Calculated properties

Ba2Mg2P2O (P6_3/mmc) by TASK → mean electron mass 0.39 electron masses
BaNb2O6 (barium metaniobate) (C2/m) by DFT-r2SCAN → mean electron mass 1.10 electron masses
Rb2Pd3Se4 (Fmmm) by DFT-r2SCAN → mean electron mass 0.71 electron masses
CsMgCuSe2 (Cmme) by DFT-r2SCAN → mean electron mass 0.40 electron masses